Calculated properties

According to r2SCAN+rVV10, the etch step *TiI + *I → TiI2(g) (the Ti is an adatom, and takes I from the terrace) on Ti(0001) with its terrace covered by 0.8 I per nm² (simulation cell with a 1.19 nm² cross-section parallel to the surface) (remark: r2SCAN+rVV10's magnetism here may be an artefact; the saddle may be that of another motion) has a Ti-I separation at the saddle point (bond formed in the reaction) of 3.90 Å, a r‡(Ti-I), shorter of two cleaved bonds of 2.83 Å, a Ti-I interatomic distance at the saddle point, longer of two bonds the reaction breaks of 3.59 Å and a ν_imag of the transition state (lower bound) of 26 cm^-1.